r2SCAN on r2SCAN+rVV10 geometries predicts that one Xe atom in densified amorphous SiO2 (at one cell's bottleneck, in a ring of 8 Si and 8 O atoms, centred 1.76 Å from the nearest atom of the undisturbed glass, closest contact Xe to O 2.69 Å) (remark: not checked against measurements; the glass is a bond-switching model) has a permeation barrier (highest point on the lowest-barrier path through the glass, relative to the free gas) of 3.59 eV and an E_TS − E_min for diffusion (TS: highest point of the easiest path through the glass, min: lowest-energy site) of 3.19 eV.